Crystal; Symmetry; Case; Method; Remark; Result
YScN2; P4/mmm; -; LDA (VWN); -; calculated electronic gap between occupied and empty levels 0.000 eV
Mg7SiN6; Ibam; -; PET-OMAD-S (machine-learned potential); -; formation enthalpy -0.90 eV atom⁻¹
Sn₂Ge₂SSe₃; Pm; neutral selenium vacancy (site 4 of 6), calculated in a cell of 32 atoms; SCAN; -; "calculated largest Eg near the Fermi energy 0.700 eV; calculated electronic gap between occupied and empty levels 0.700 eV"
HfTiN2; P-6m2; neutral N interstitial, 36-atom cell; GGA-PBEsol; -; maximum host-atom displacement 0.646 Å
SrSi (strontium monosilicide); Cmcm; -; DFT-LDA; doubtful; mean Fermi speed 3.503 10⁵ m/s
ordered Sn₀.₂₅Si₀.₂₅Ge₀.₅; Pm; substitutional cobalt impurity at the silicon site (site 1 of 3), 1 in every 6 substituted; GGA-PBE; -; "lattice parameter a 7.197 Å; cell length b 4.153 Å; length of lattice vector c 10.19 Å; avg. dopant–NN distance (4 neighbors) 2.294 Å; relative change in volume per atom -1.722 %"
Hf₃Zr₂S₃Se₇; P3m1; neutral selenium vacancy (site 2 of 7), pure-element reservoirs, 45-atom supercell; r²SCAN+D3(BJ); -; formation energy E_f 3.56 eV
VBGe₂; P3m1; -; GGA-PBEsol; without LO-TO splitting; highest phonon wavenumber at q = 0 (without LO–TO splitting) 481 cm^-1
Sn5SiGe6; P31m; -; GFN1-xTB (tight binding); -; compression modulus 68 GPa
Au₂S₃ (gold trisulfide); Fdd2; (010) surface, thickness t = 10.6 Å; MACE-MPA-0 (machine-learned potential); -; surface formation energy 0.38 J/m²
W3Mo; Cmmm; -; PET-OMat-S (machine-learned potential); -; average volume per atom 16.1 Å³/atom
FeTeS; P21/c; (001) surface, 8.9 Å film; DFT-LDA; doubtful; N(E) within ~0.2 eV of EF 0.728 states/eV per atom
ordered In₀.₅Ga₀.₅P; P3m1; -; GGA-PBEsol; doubtful: it includes the strain energy of another functional's geometry; formation enthalpy -0.25 eV atom⁻¹
ordered Sn₀.₅Si₀.₅O₂(010) slab; Pc; thickness t = 5.3 Å; LAK; -; E_vac − E_CBM 5.25 eV
Sr2ScVO6; I4/m; -; GGA-PBEsol; doubtful; "harmonic average of the effective mass of holes over crystal directions 1.683 mₑ; VRH shear modulus G 69.66 GPa; VRH Young's modulus 183.4 GPa; c44 42.54 GPa; Poisson's ratio νH in the Hill approximation 0.317; isotropic aggregate VP 7.168 km/s"
VSn₃O₈; Immm; -; DFT-LDA; -; highest spin magnetic moment among all atomic sites 0.933 μB